K2GaCl4F [P4/mmm] was studied in r2SCAN+rVV10 shifted to the HSE06 gap, where its long-wavelength refractive index equals 1.63, its ε∞ equals 2.65, its optical constant n at 589 nm equals 1.65, its static electronic birefringence equals 0.074, its birefringence (λ = 589 nm) equals 0.081 and its reciprocal dispersive power equals 49. Within r²SCAN, La4Co2Ag [#63] is found to have an interband part of Im ε(ω) at a photon energy of 0.5 eV of 80, an interband part of Im ε(ω) at a photon energy of 0.75 eV of 60, an interband part of Im ε(ω) at a photon energy of 1 eV of 54, an interband part of Im ε(ω) at a photon energy of 1.25 eV of 36, an interband part of Im ε(ω) at a photon energy of 1.5 eV of 29 and an interband part of Im ε(ω) at a photon energy of 2 eV of 19. La2Br5 [P21/m] was studied in r2SCAN+rVV10, where its mean atoms-in-molecules (AIM) charge on La equals 1.76 e and its mean atoms-in-molecules (AIM) charge on Br equals -0.70 e. Within r²SCAN, Ca2PtCu3Ga4 [#115] is found to have a width of the hyperbolic frequency range of 0.00 eV and a mean imaginary dielectric constant ε₂ due to interband transitions at wavelengths of 800 to 2500 nm of 46. SrPd3P2 [#12] was studied in r²SCAN, where its interband part of Im ε(ω) at a photon energy of 3 eV equals 7.9 and its interband part of Im ε(ω) at a photon energy of 5 eV equals 5.8. Within r²SCAN, NaHg6In [#65] is found to have a spectral position of the reflectivity minimum of 580 nm and a minimum reflectance of the dip of 58 %. Within r²SCAN, La3Ag4P4O2 [#139] is found to have a bulk modulus of 82 GPa. Within r²SCAN, Na3MnAs2 [#72] is found to have an electric field gradient Vzz at Mn of -1.41 ×10²¹ V/m², a η of the EFG at Mn of 0.46, a magnitude of e²qQ/h at the Mn site of 11.2 MHz, a frequency of the uppermost Mn NQR line of 3.24 MHz, an electric field gradient Vzz at As of -5.15 ×10²¹ V/m² and a η of the EFG at As of 0.43. ordered Hf2.5Zr0.5N2 [#12] was studied in r²SCAN, where its reflectance at 450 nm equals 51 %, its reflectance at 550 nm equals 54 %, its reflectance at 633 nm equals 55 % and its reflectance at 650 nm equals 55 %. Within r2SCAN shifted to the HSE06 gap, KPuMo2O8 [#164] is found to have a long-wavelength refractive index of 1.88, an ε∞ of 3.54, an optical constant n at 589 nm of 1.97, a static electronic birefringence of 0.007, a birefringence (λ = 589 nm) of 0.034 and a photon energy at which the direct absorption coefficient reaches 1 μm⁻¹ of 2.73 eV. BaZn2Ga2 [#139] was studied in r²SCAN, where its interband part of Im ε(ω) at a photon energy of 0.5 eV equals 30, its interband part of Im ε(ω) at a photon energy of 0.75 eV equals 17, its interband part of Im ε(ω) at a photon energy of 1 eV equals 19, its interband part of Im ε(ω) at a photon energy of 1.25 eV equals 33, its interband part of Im ε(ω) at a photon energy of 1.5 eV equals 32 and its interband part of Im ε(ω) at a photon energy of 2 eV equals 12. Within r2SCAN shifted to the HSE06 gap with spin–orbit coupling, KHgTlSe [#216] is found to have a long-wavelength refractive index of 3.39, an ε∞ of 11.5, an optical constant n at 589 nm of 4.64, a photon energy at which the direct absorption coefficient reaches 1 μm⁻¹ of 1.25 eV, a calculated onset–gap separation (E_onset − E_gap) of 0.00 eV and a photon energy at which the direct absorption coefficient reaches 10 μm⁻¹ of 1.81 eV. Y3RuBi [#11] was studied in r2SCAN+rVV10, where its Y 4d PDOS per atom integrated over occupied states equals 2.0, its Y 4d-band center vs. EF (occupied states) equals -1.82 eV, its Ru 4d PDOS per atom integrated over occupied states equals 7.5, its Ru 4d-band center vs. EF (occupied states) equals -1.99 eV, its Bi 6s PDOS per atom integrated over occupied states equals 1.6 and its Bi 6s-band center vs. EF (occupied states) equals -11.17 eV. Within r²SCAN, Ba5Ge2Sb [I4/mcm] is found to have an interstitial electron count per f.u. of 0.19. Ti2Nb6Ru [#12] was studied in r²SCAN, where its abs. cross section per particle volume (small sphere in water, 400–700 nm) equals 12 μm²/μm³ and its abs. cross section per particle volume (small sphere in water, 700–1350 nm) equals 3.8 μm²/μm³. LaNi2Ge2 [#129] was studied in r²SCAN, where its mean imaginary dielectric constant ε₂ due to interband transitions at wavelengths of 800 to 2500 nm equals 30. Within r²SCAN, CaPt2Zn3 [#191] is found to have an ε′(633 nm) of -12 and an imaginary part of the dielectric constant at a wavelength of 633 nm of 11. Pd3B [#62] was studied in r²SCAN, where its Pd 4d PDOS at EF (states/eV/Pd atom) equals 0.28 and its B 2p PDOS at EF (states/eV/B atom) equals 0.27. Within r²SCAN, Ti2Rh5Al [#55] is found to have a ΔEf of -0.91 eV/atom. Within HSE, La4BiCl5 [C2/m] is found to have a maximum magnitude of the atomic-sphere moment μ(La) of 0.21 Bohr magnetons. Ca2Ni2Au [Immm] was studied in r²SCAN, where its Ni 3d PDOS per atom integrated over occupied states equals 9.1, its Ni 3d-band center vs. EF (occupied states) equals -1.44 eV, its Au 5d PDOS per atom integrated over occupied states equals 9.8 and its Au 5d-band center vs. EF (occupied states) equals -5.04 eV. Within r2SCAN+rVV10, RhTi2Se6 [#12] is found to have a ΔEf of -1.01 eV/atom. Yb2Zn(SO4)2(TeO3)2 [#2] was studied in r²SCAN, where its mean atoms-in-molecules (AIM) charge on Yb equals 2.28 e, its mean atoms-in-molecules (AIM) charge on Zn equals 1.42 e, its mean atoms-in-molecules (AIM) charge on Te equals 2.41 e, its mean atoms-in-molecules (AIM) charge on S equals 4.11 e and its mean atoms-in-molecules (AIM) charge on O equals -1.36 e. GdInF6 [#225] was studied in HSE, where its calculated band gap equals 7.95 eV.